DFT results

[r2SCAN] (11-20)-oriented ordered AlAs0.5Sb0.5 surface [P3m1], film thickness 8.3 Å: surface energy σ = 0.6 J m⁻²
[HSE06] (11-20)-oriented YZrP2 surface [R-3m], film thickness 13.3 Å (remark: doubtful: it includes the strain energy of another functional's geometry): surface energy σ = 1.6 J m⁻²
[PBEsol] (11-20)-oriented Au3Ag surface [P-6m2], film thickness 7.1 Å: surface energy σ = 1.2 J m⁻²
[HSE06] (11-20)-oriented Ni3Cu surface [R-3m], film thickness 3.7 Å (remark: doubtful: it includes the strain energy of another functional's geometry): surface energy σ = 1.7 J m⁻²
[r2SCAN+D3(BJ)-ATM] (100)-oriented Cs2RbNbOF5 surface [I4mm], film thickness 6.6 Å: surface energy σ = 0.3 J m⁻²
[r2SCAN] (11-20)-oriented anti-CdCl2-type cesium monoxide surface, film thickness 12.4 Å: surface energy σ = 0.2 J m⁻²
[HSE06] (10-10)-oriented PdNiCu2 surface [R-3m], film thickness 4.5 Å (remark: doubtful: it includes the strain energy of another functional's geometry): surface energy σ = 1.5 J m⁻²
[HSE06] (001)-oriented TiNiP surface [Pnma], film thickness 13.7 Å (remark: doubtful: it includes the strain energy of another functional's geometry): surface energy σ = 2.5 J m⁻²
[SOGGA] (11-20)-oriented Mg2CdHgTe4 surface [P3m1], film thickness 4.6 Å (remark: doubtful: it includes the strain energy of another functional's geometry): surface energy σ = 0.2 J m⁻²
[optB86b-vdW] (001)-oriented Ir2Si surface [Pnma], film thickness 15.3 Å (remark: doubtful: it includes the strain energy of another functional's geometry): surface energy σ = 2.4 J m⁻²
[PBEsol] Fe5Ni6Cu [Cmmm], (010) surface, 15.8 Å film: surface energy σ = 2.8 J m⁻²
[PET-OMat-S (machine-learned potential)] (110)-oriented L21 GdPd2In surface, film thickness 7.1 Å: surface energy σ = 0.9 J m⁻²
[SevenNet-l3i5 (machine-learned potential)] (100)-oriented CaLaZn surface [I4mm], film thickness 9.0 Å: surface energy σ = 0.5 J m⁻²
[PBEsol] V3Cu2 [I4/mmm], (001) surface, 6.9 Å film: surface energy σ = 2.4 J m⁻²
[HSE06] (110)-oriented TiNb surface [P4/mmm], film thickness 7.2 Å (remark: doubtful: it includes the strain energy of another functional's geometry): surface energy σ = 2.3 J m⁻²
[WC] (100)-oriented Au2Ag surface [Cmcm], film thickness 10.2 Å (remark: doubtful: it includes the strain energy of another functional's geometry): surface energy σ = 1.1 J m⁻²
[r2SCAN] (10-10)-oriented MgRh3In2 surface [P-3m1], film thickness 7.7 Å: surface energy σ = 1.9 J m⁻²
[HSE06] CuCdGaS3 [Cm], (010) surface, 7.7 Å film: surface energy σ = 0.4 J m⁻²
[HISS] (110)-oriented AgAuPdSn surface [F-43m], film thickness 13.8 Å (remark: doubtful: it includes the strain energy of another functional's geometry): surface energy σ = 0.8 J m⁻²
[PBEsol] Fe4CoPdNi2 [I4mm], (100) surface, 5.4 Å film: surface energy σ = 2.6 J m⁻²
[SG4] TiIrCoAl [P4mm], (110) surface, 6.4 Å film (remark: doubtful: it includes the strain energy of another functional's geometry): surface energy σ = 2.1 J m⁻²
[MACE-MPA-0 (machine-learned potential)] B3PAsSb [Cm], (010) surface, 3.4 Å film: surface energy σ = 0.7 J m⁻²
[HSE06] (001)-oriented ScBiO3 surface [P21/c], film thickness 15.0 Å: surface energy σ = 0.4 J m⁻²
[HISS] (110)-oriented Hf5VRu4 surface [P4/mmm], film thickness 4.5 Å (remark: not the ground state; doubtful: it includes the strain energy of another functional's geometry): surface energy σ = 2.5 J m⁻²
[HSE06] LaYO2 [R-3m], (11-20) surface, 13.4 Å film (remark: doubtful: it includes the strain energy of another functional's geometry): surface energy σ = 0.8 J m⁻²
[PET-MAD-S 1.6 (machine-learned potential)] (100)-oriented Sc2Ru3Al surface [Cmmm], film thickness 10.8 Å: surface energy σ = 2.3 J m⁻²
[mBEEF] (110)-oriented GaSn2Bi surface [I-42d], film thickness 4.5 Å (remark: doubtful: it includes the strain energy of another functional's geometry): surface energy σ = 0.4 J m⁻²
[r2SCAN+rVV10] (100)-oriented WVO4 surface [Pmn21], film thickness 4.2 Å (remark: doubtful: it includes the strain energy of another functional's geometry): surface energy σ = 1.9 J m⁻²
[HSE06] Ti3Rh4Au [R-3m], (10-10) surface, 6.3 Å film (remark: doubtful: it includes the strain energy of another functional's geometry): surface energy σ = 2.1 J m⁻²
[HSE06] (100)-oriented Li2BaSiTe4 surface [I-42m], film thickness 3.7 Å: surface energy σ = 0.3 J m⁻²
[SCAN+rVV10] (110)-oriented KVCl6 surface [F-43m], film thickness 17.0 Å (remark: doubtful: it includes the strain energy of another functional's geometry): surface energy σ = 0.1 J m⁻²
[PET-MAD-S 1.6 (machine-learned potential)] Mg3Y3IrZn2 [P-62m], (10-10) surface, 12.3 Å film: surface energy σ = 1.2 J m⁻²